Calculated properties

r2SCANh gives CuV2O6 [P-1] a computed band gap of 2.77 eV.
r2SCAN+rVV10 gives Bi10Te3 [R-3m] a free path beyond which half of the heat is carried at 300 K by the Boltzmann equation in r2SCAN of 17.5 nm, a share of the heat-carrying phonons' scattering that is by four-phonon collisions at 300 K by the Boltzmann equation in r2SCAN of 26.0 % and a rise in the lattice thermal conductivity in r2SCAN with dispersion forces at 300 K with one isotope of each element of 0.2 %.
DFT (r2SCAN) gives orthorhombic N2Zr3 [Immm] a density of 6.84 g/cm³, a cohesive energy of 6.93 eV/atom and a states at Fermi level of 0.387 per eV per atom.
r2SCAN+rVV10 predicts that Ca6Bi3O [Cmc21] (remark: the magnetic order is undecided) has a largest atomic moment of 0.03 μB, a magnetisation of 0.02 T and a size of the spin polarisation at Fermi level of 13 %.
DFT (r2SCAN) predicts that Zr3Pd4Ge4 [Immm] has a net magnetic moment of 0.00 μB per atom.
DFT (r2SCAN) predicts that Cu8SiS6 [Pmn21] has a net magnetic moment of 0.00 μB per atom.
PBEsol, with HSE06's band energies predicts that tetragonal CdTe2Zn [I-42d] (carriers: electrons) has an acoustic phonons' share of the electrons' resistance, to the nearest 5% of 5 % and an electrons' density-of-states mass on HSE06's bands of 0.10 mₑ.
DFT (r2SCAN) gives orthorhombic CaCd2Cu (112) [Cmcm] a surface energy of 0.86 J/m².
DFT (r2SCAN) predicts that the (21-30) surface of Zr5Al3N [P63/mcm] has a work function of 4.46 eV.
DFT (r2SCAN) gives orthorhombic Bi2CaRh [Cmcm] a density of 8.52 g/cm³, an energy above competing phases of 139 meV/atom, a cohesive energy of 3.46 eV/atom and a states at Fermi level of 0.40 per eV per atom.
r2SCAN+U with independent particles and r2SCAN+U's gap predicts that orthorhombic Cu3O5Ra2 [Cmmm] has an electronic permittivity by independent particles of 6.48, an absorption coefficient at 589 nm of 23.16 per μm and a limiting solar efficiency of a film 30 nm thick of 13.8 %.
DFT (r2SCAN) predicts that Sr2Ni3Ge5 [Ibam] has a resistivity at 300 K of 39.3 μΩ cm.
DFT (r2SCAN) gives monoclinic Fe8Si (11-1) [C2/m] a surface energy of 2.54 J/m².
r2SCAN+rVV10 gives Cu2CdSiS4 [Pmn21] a bulk modulus of 84 GPa.
DFT (r2SCAN) gives tetragonal Hf4MgN5 [I4/m] a net magnetic moment of 0.00 μB per atom.
DFT (r2SCAN) gives Ra3Cr2Se6 [R-3c] a formation energy of -1.59 eV per atom.